Compound  System  Method  Remark  Formation energy (charge -1) [eV]
interstitial F in loosely packed, low-density amorphous InGaZnO₄ (5.24 g/cm³)  fluoride site in the -1 state, F bound to 3 In (2.27, 2.29, 2.32 Å), EF at the CB edge, vs. ½F₂  HSE06  a learned potential made the glass; not checked against measurements; one site in one model  -3.22